Calculated properties

calcium scandate (Cmcm) was studied in r²SCAN, where its net spin moment equals 0.00 Bohr magnetons per atom.

Mg4CoIr6P6 (Im-3m) was studied in r²SCAN (remark: the magnetic order is undecided), where its net spin moment equals 0.08 Bohr magnetons per atom.

nickel metasilicate (R-3) was studied in r²SCAN, where its net spin moment equals 0.00 Bohr magnetons per atom.

Within r2SCAN+rVV10, TiNbGe4 (F222) is found to have a net spin moment of 0.00 Bohr magnetons per atom.

Ti7Ga2Sn2B8 (Pmn2_1) was studied in r²SCAN, where its net spin moment equals 0.00 Bohr magnetons per atom.

LiBe2InSe4 (I-4) was studied in HSE, where its net spin moment equals 0.00 Bohr magnetons per atom.

Mg2Ni2Ta2O9 (P-3c1) was studied in r2SCAN+U, where its net spin moment equals 0.00 Bohr magnetons per atom.

Li2ZrTeO6 (R3) was studied in r²SCAN, where its net spin moment equals 0.00 Bohr magnetons per atom.

Within r²SCAN, Cd4ZnTe2Se3 (R3m) is found to have a net spin moment of 0.00 Bohr magnetons per atom.

Within r²SCAN, RuSbAs (Pmn2_1) is found to have a net spin moment of 0.00 Bohr magnetons per atom.

Within GGA-PBEsol, manganese diboride (P6/mmm) is found to have a net spin moment of 0.00 Bohr magnetons per atom. When MnB2 (P6/mmm) is measured, the saturation moment per atom is 0.0833 μB (AlB2 type, bulk magnetic measurements).

Zn30OTe24S5 (P1) was studied in HSEsol, where its net spin moment equals 0.00 Bohr magnetons per atom.

Within r2SCAN+U, wolframite-type manganese molybdate is found to have a net spin moment of 0.00 Bohr magnetons per atom.

Within r²SCAN, SrCdB2O5 (P21/c) is found to have a net spin moment of 0.00 Bohr magnetons per atom.

Within r²SCAN, Ta2OsAu (P4/nmm) is found to have a net spin moment of 0.00 Bohr magnetons per atom.

TaNb2AuC2S (P3m1) was studied in r²SCAN, where its net spin moment equals 0.00 Bohr magnetons per atom.

Within r²SCAN, WNi6In (P-3m1) is found to have a net spin moment of 0.00 Bohr magnetons per atom.

Within r²SCAN, TiW2C3 (P6_3/mmc) is found to have a net spin moment of 0.00 Bohr magnetons per atom.

Within vdW-DF3-opt2, Li2(NH3)Te (P2_1/c) is found to have a net spin moment of 0.00 Bohr magnetons per atom.

Within r²SCAN, Ca5Tb4Ge10 (Amm2) (remark: 4f moments left out) is found to have a net spin moment of 0.03 Bohr magnetons per atom.

RbLa7Cu16O32 (P2) was studied in r2SCAN+U (remark: the magnetic order is undecided), where its net spin moment equals 0.11 Bohr magnetons per atom.

Within r2SCAN+rVV10, NaSc3O5 (C2/m) is found to have a net spin moment of 0.00 Bohr magnetons per atom.

Within r2SCAN+rVV10, Li4Zn2GaSbS8 (P1) is found to have a net spin moment of 0.00 Bohr magnetons per atom.

CaMgW2N4 (P-3m1) was studied in r2SCAN+rVV10, where its net spin moment equals 0.00 Bohr magnetons per atom.

Within r2SCAN+rVV10, Rh2Ge3Te3 (Pca2_1) is found to have a net spin moment of 0.00 Bohr magnetons per atom.

Within HSE, CaZnAl2GeTe3 (P2_1) is found to have a net spin moment of 0.00 Bohr magnetons per atom.

NiAl2O (P-4m2) was studied in r²SCAN, where its net spin moment equals 0.01 Bohr magnetons per atom.

Within r²SCAN, Ru2ZnSi (Fm-3m) is found to have a net spin moment of 0.00 Bohr magnetons per atom.

Within r²SCAN, Sc3Ti4WTc4Ru4 (Fm-3m) is found to have a net spin moment of 0.00 Bohr magnetons per atom.

Within r2SCAN+rVV10, Ag2TiS3 (Cmce) is found to have a net spin moment of 0.00 Bohr magnetons per atom.

Mo2GaN (P6_3/mmc) was studied in r²SCAN, where its net spin moment equals 0.00 Bohr magnetons per atom.

Within r²SCAN, RbZr10O4N8 (P21/m) is found to have a net spin moment of 0.00 Bohr magnetons per atom.